Simulation summary

With HSE06, we obtain for ordered Ta$_{0.5}$Nb$_{0.5}$W$_{0.5}$Mo$_{0.5}$ in F$\bar{4}$3m, #216 (+2.25% strain applied along the [001] axis) a theoretical band gap of 0.00 eV.
Calculations on S$_2$W$_3$ in I4/mmm, #139 (at the lattice parameters of Nb$_3$S$_2$) with r2SCAN yield a theoretical band gap of 0.00 eV.
With HSE06, we obtain for ordered Zr$_{0.75}$Ti$_{0.25}$Bi in P3m1, #156 a theoretical band gap of 0.00 eV.
With HSE06+D3(BJ), we obtain for Se$_2$SnTe$_2$Zr in P$\bar{3}$m1, #164 (ε$_{biax}$ = -3% in the (0001) plane) a theoretical band gap of 0.00 eV.
With HSE06, we obtain for YNiAl4Ge2 in R-3m a theoretical band gap of 0.00 eV.
Calculations on CrInTe$_4$ in P2/m, #10 (-4.5% strain applied along the [010] axis) with HSE06 (remark: doubtful: it relaxed to a cell whose proportions differ from the given one's by over 8%) yield a theoretical band gap of 0.00 eV.
Calculations on AuCd$_2$Zn$_3$ in R$\bar{3}$m, #166 (ε$_{biax}$ = +1% in the (0001) plane) with BEEF-vdW yield a theoretical band gap of 0.00 eV.
Calculations on ordered Ga$_{0.2}$Al$_{0.8}$P$_{0.4}$As$_{0.6}$ in I$\bar{4}$m2, #119 with r2SCAN yield a theoretical band gap of 1.82 eV.
Calculations on perovskite O$_3$SrV (+0.5% strain applied along the [110] axis) with PBEsol yield a theoretical band gap of 0.00 eV.
With HSE12, we obtain for AgCsO$_2$ in Pmmm, #47 a theoretical band gap of 2.65 eV.
Calculations on GaSb$_2$Se in C2/m, #12 (C2/m symmetry prior to optimization) with r2SCANh yield a theoretical band gap of 0.71 eV.
Calculations on ilmenite-type zinc metatitanate (-0.5% strain applied along the [0001] axis) with DD-RSH-CAM yield a theoretical band gap of 5.99 eV. Experimentally, unstrained ZnTiO3 (R-3) has a band gap of 3.1 eV.
Calculations on cubic perovskite AlBiO$_3$ in Pm$\bar{3}$m, #221 with vdW-DF yield a theoretical band gap of 1.70 eV.
Calculations on CGe$_6$Si$_5$ in P3m1, #156 (+0.75% strain applied along the [0001] axis) with SOGGA11-X (remark: doubtful) yield a theoretical band gap of 0.92 eV.
With HSE12, we obtain for V<sub>2</sub>GaC in P6<sub>3</sub>/mmc (ε<sub>biax</sub> = +1% in the (0001) plane) a theoretical band gap of 0.00 eV.
With r2SCAN, we obtain for CoMoNi$_2$Si$_5$ in Imm2, #44 (ε$_{biax}$ = +2% in the (100) plane) a theoretical band gap of 0.00 eV.
With HSE06, we obtain for LuNiSi in I41md a theoretical band gap of 0.00 eV.
With HSE06+D3(BJ), we obtain for C$_5$H$_{12}$N$_2$S in P2$_1$/c, #14 a theoretical band gap of 5.08 eV.
Calculations on Ca$_3$Pt$_4$Y in I4/mmm, #139 (+0.75% strain applied along the [001] axis) with HSE06 yield a theoretical band gap of 0.00 eV.
With r2SCAN, we obtain for copper indium disulfide in Fdd2, #43 (I$\bar{4}$ atomic arrangement) a theoretical band gap of 0.39 eV. Experimentally, CuInS2 (I-42d) has a band gap of 1.53 eV (bulk).
With rVV10, we obtain for niobium tetratelluride in P4/mcc, #124 (+0.75% strain applied along the [001] axis) a theoretical band gap of 0.00 eV. In experiments on unstrained NbTe4 (P4/mcc), the band gap is 0 eV (metallic, no gap).
With r2SCAN+D4, we obtain for AgLa$_2$LiO$_2$S$_2$ in P$\bar{4}$m2, #115 a theoretical band gap of 2.74 eV.
Calculations on In$_4$Te$_4$Zr in P$\bar{1}$, #2 (+1% strain applied along the [001] axis) with HSE06 yield a theoretical band gap of 0.00 eV.
With r2SCAN+rVV10, we obtain for ScBi2Se4 in R-3m a theoretical band gap of 0.00 eV.